DFT results

the reaction C2H2* → 2 CH* on Ru(0001) by RPBE//rev-vdW-DF2 -> activation barrier from the adsorbed reactant 0.79 eV, energy of the transition state relative to the gas-phase reactant -1.64 eV
MoOI₄(ads) → MoI₄(ads) + O(ads) on tetragonal MoSi₂(110) (Mo/Si termination) by rev-vdW-DF2 (remark: this method missed its lab check) -> activation barrier from the adsorbed reactant 0.80 eV, energy of the transition state relative to the gas-phase reactant -5.72 eV
CH₂C* → CH₂* + C* on the Si-terminated C49-TiSi₂(021) surface (a < c < b) by optB88-vdW//rev-vdW-DF2 (remark: the same calculation in rev-vdW-DF2 missed its lab check) -> activation barrier from the adsorbed reactant 0.98 eV
reaction Mo(CH2CHCH2)(Cp)* → Mo(Cp)* + CH2CHCH2* on Mo(110) by r2SCAN+rVV10//rev-vdW-DF2 (remark: the same calculation in rev-vdW-DF2 missed its lab check) -> activation barrier from the adsorbed reactant 0.63 eV
C5H7O2* (acac) → CH₃C(O)CHC(CH₂)O* + H* on mixed Al/Co-terminated CoAl(110), acac: acetylacetonate by rev-vdW-DF2 (remark: this method missed its lab check) -> activation barrier from the adsorbed reactant 0.56 eV
the reaction SiCl2OCH3* → CH3O* + SiCl2* on Si-terminated TaSi2(10-12) by rev-vdW-DF2 (remark: this method missed its lab check) -> activation barrier from the adsorbed reactant 0.40 eV
the reaction Al(CH3)2F* → Al(CH3)2* + F* on Rh(111) by optB88-vdW//rev-vdW-DF2 (remark: the same calculation in rev-vdW-DF2 missed its lab check) -> activation barrier from the adsorbed reactant 1.41 eV, energy of the transition state relative to the gas-phase reactant -0.47 eV
H abstraction from adsorbed SiH₃OC(CH₃)(CHC(CH₃)(O)), giving SiH₂OC(CH₃)(CHC(CH₃)(O))* + H*, on Co/Si-terminated CoSi₂(110) by rev-vdW-DF2 (remark: this method missed its lab check; a lower, chelated state may have been missed; it probably has a faster way to split) -> activation barrier from the adsorbed reactant 0.28 eV
elementary step CH₂C* + * → CH₂* + C* on Co(0001) by r2SCAN+rVV10//rev-vdW-DF2 (remark: the same calculation in rev-vdW-DF2 missed its lab check) -> activation barrier from the adsorbed reactant 1.60 eV
CHCHCH(ads) → C₂H₂(ads) + CH(ads) on IrSi(011) with Si termination, axes b < a < c by r2SCAN+rVV10//rev-vdW-DF2 (remark: the same calculation in rev-vdW-DF2 missed its lab check) -> activation barrier from the adsorbed reactant 1.92 eV
the reaction CH3NH2* → CH3NH* + H* on Sc/Si-terminated ScSi(010) (axes c < a < b) by optB88-vdW//rev-vdW-DF2 (remark: the same calculation in rev-vdW-DF2 missed its lab check; the program warned about an electronic state) -> activation barrier from the adsorbed reactant 1.01 eV
reaction Rh(CO)* → Rh* + CO* on Si-terminated MnP-type RhSi(011) (axes b < a < c) by optB88-vdW//rev-vdW-DF2 (remark: the same calculation in rev-vdW-DF2 missed its lab check) -> activation barrier from the adsorbed reactant 1.16 eV